First-principles data

According to AM05, a neutral Pd self-interstitial in LuPdAs in P31m (pure-element reservoirs, 27-atom supercell) (remark: doubtful: it includes the strain energy of another functional's geometry) has a defect formation energy of 2.88 eV.

At the PBEsol level, a neutral Cd vacancy (site 2 of 3) in Cd3HgZn3S7 in R3m (42-atom cell, from the pure elements) shows a defect formation energy of 3.42 eV.

At the PBEsol level, a neutral Rh monovacancy in IrRh in P4/mmm (Ir-rich case, periodic cell with 32 atoms) shows a defect formation energy of 2.21 eV.

According to r²SCAN, neutral Ge on the Hf site in HfZrGe2O8 in Pm (pure-element reservoirs, 48-atom supercell) (remark: doubtful: two programs disagree under PBEsol) has a defect formation energy of 6.13 eV.

At the LDA level, a neutral Hf self-interstitial in CuInHf2O6 in R3 (pure-element reservoirs, 70-atom supercell) (remark: doubtful: it includes the strain energy of another functional's geometry) shows a defect formation energy of -1.09 eV.

At the HSE06 level, neutral Mo on the Nb site in Nb3Mo3PtAl in R3 (pure-element reservoirs, 32-atom supercell) (remark: doubtful: it includes the strain energy of another functional's geometry) shows a defect formation energy of 0.39 eV.

At the PBEsol level, a neutral O monovacancy (site 2 of 4) in Ti3SiO8 in P2/m (pure-element reservoirs, 48-atom supercell) (remark: doubtful) shows a defect formation energy of 4.83 eV.

At the PET-OMat-S (machine-learned potential) level, a neutral Pd vacancy (site 4 of 5) in Mn3Pd12Sb in P4/mmm (32-atom cell, from the pure elements) shows a defect formation energy of 1.44 eV.

At the LDA level, a neutral In monovacancy in InSb2O4Br in P4/mmm (pure-element reservoirs, 32-atom supercell) (remark: doubtful: it includes the strain energy of another functional's geometry) shows a defect formation energy of 7.60 eV.

According to rVV10, neutral In on the Te site in InTeI in C2/m (pure-element reservoirs, 36-atom supercell) has a defect formation energy of 1.47 eV.

According to SCAN+rVV10, a neutral S self-interstitial in La6NSe3S2 in C2/m (pure-element reservoirs, 36-atom supercell) (remark: doubtful: it includes the strain energy of another functional's geometry) has a defect formation energy of -2.91 eV.

At the HSE06 level, a neutral N interstitial in In6Al2N5P3 in Cm (32-atom cell, from the pure elements) (remark: doubtful: it includes the strain energy of another functional's geometry) shows a defect formation energy of 2.83 eV.

At the PET-MAD-S 1.6 (machine-learned potential) level, a neutral Al monovacancy in InAlPSb in Pmc21 (pure-element reservoirs, 32-atom supercell) shows a defect formation energy of 2.99 eV.

At the HSE06 level, a neutral Pt vacancy (11-fold site) in Pt5NiGeSi2 in Cm (27-atom cell, from the pure elements) (remark: doubtful: it includes the strain energy of another functional's geometry) shows a defect formation energy of 1.01 eV.

At the OFR2 level, a neutral In monovacancy (site 1 of 2) in Pd3InAs in P1 (pure-element reservoirs, 30-atom supercell) (remark: doubtful: it includes the strain energy of another functional's geometry) shows a defect formation energy of 1.77 eV.

At the r²SCAN level, a neutral Sb monovacancy (site 2 of 2) in Ga7P3As2Sb2 in P1 (pure-element reservoirs, 28-atom supercell) shows a defect formation energy of 2.78 eV.

At the PBEsol level, a neutral Au monovacancy (site 6 of 7) in Au13Cu3 in Amm2 (Cu-rich case, periodic cell with 32 atoms) shows a defect formation energy of 0.73 eV.

According to r2SCAN+D3(BJ), a neutral Ir monovacancy in IrNiSe4 in C2/m (pure-element reservoirs, 36-atom supercell) (remark: doubtful: the cell, or its vacuum, may be too small for this result) has a defect formation energy of 2.01 eV.

At the PBEsol level, a neutral Li monovacancy (site 2 of 3) in Li3BiO4 in P2/c (pure-element reservoirs, 32-atom supercell) shows a defect formation energy of 4.91 eV.

At the r2SCAN+D3(BJ) level, a neutral W monovacancy (next to 1 S and 5 Se) in Ta2W2S3Se5 in Pm (pure-element reservoirs, 24-atom supercell) shows a defect formation energy of 4.82 eV.

At the r²SCAN level, a neutral S monovacancy in TaWSSe3 in P-3m1 (pure-element reservoirs, 36-atom supercell) (remark: doubtful: it includes the strain energy of another functional's geometry) shows a defect formation energy of 3.81 eV.

At the r2SCAN+SOC level, a neutral Pd monovacancy (next to 4 Ag and 8 Pd) in Pd6AuAg in P4/mmm (pure-element reservoirs, 32-atom supercell) (remark: doubtful: it includes the strain energy of another functional's geometry) shows a defect formation energy of 1.22 eV.

At the r²SCAN level, a neutral Hf monovacancy in Tl2PbHfSe4 in C2/c (pure-element reservoirs, 32-atom supercell) shows a defect formation energy of 6.86 eV.

At the PBEsol level, a neutral Pd vacancy in MnPd2Ga in I4/mmm (32-atom cell, from the pure elements) shows a defect formation energy of 1.93 eV.